DFT results

| Compound | Symmetry | Case | Theory | Remark | Result |
|---|---|---|---|---|---|
| trigonal AuCuSn$_{2}$ | P-3m1, no. 164 | - | r2SCAN meta-GGA | - | formation enthalpy -0.1 eV per atom |
| tetragonal Co$_{2}$VGe$_{2}$ | I4/mmm, no. 139 | - | HSE06 hybrid DFT | doubtful: the cells may be in different spin or electronic states, so their differences needn't come from the stated change | V/N 14 A^3/atom |
| MgZn3S4 | P3m1 | neutral Zn vacancy (site 5 of 6), 48-atom cell | MS0 | - | largest local spin magnetic moment μ$_{spin}$ 0.271 μ_B |
| Sn4S4Se3Te | Pm | neutral S vacancy (site 3 of 4), 24-atom cell | HSE06+D3(BJ) | - | density of states N(E) averaged over approximately E$_{F}$ ± 0.4 eV 0.061 states/eV per atom |
| orthorhombic Fe$_{3}$Ni$_{4}$Pd | Cmmm, no. 65 | - | PET-OMat-S (machine-learned potential) | - | formation enthalpy -0.1 eV per atom |
| orthorhombic ordered PbSe$_{0.25}$Te$_{0.75}$ | Pmmm, no. 47 | bismuth incorporated on the lead sublattice (site 2 of 3), 1 out of 16 | optB86b-vdW | doubtful: it includes the strain energy of another functional's geometry | substitution energy 0.7 eV |
| cubic Pb$_{2}$AlBiO$_{6}$ | Fm-3m, no. 225 | - | HSE06 hybrid DFT | - | V/N 13 A^3/atom |
| Pt$_{3}$Ag$_{2}$ | - | film, in (0001) orientation,, roughly 12 Å in thickness, outermost Pt sites occupied by Cu | r2SCAN meta-GGA | - | computed band-gap energy 0.0 eV |
| tetragonal ordered Hf$_{0.8}$Ti$_{0.2}$N(100) surface | I4/m, no. 87 | slab thickness = 3.5 Å | HSE06 hybrid DFT | - | WF 2.5 eV |
| tetragonal CaRh$_{2}$P$_{2}$ | I4/mmm, no. 139 | gold incorporated on the rhodium sublattice, 1 out of 10 | r2SCAN meta-GGA | - | lattice constant a 4.038 Å; c 9.713 Å; average distance from the impurity site to the 4 nearest atoms 2.544 Å; ΔV$_{atom}$/V$_{atom}$ 1.626 % |
| Be2Ge2PSb2As | P1 | - | MACE-MPA-0+D3(BJ) (machine-learned potential) | - | formation enthalpy 0.0 eV per atom |
| rhombohedral K$_{3}$Ag$_{3}$SbAs | R3m, no. 160 | - | rev-vdW-DF2 | doubtful: it includes the strain energy of another functional's geometry | formation enthalpy -0.3 eV per atom |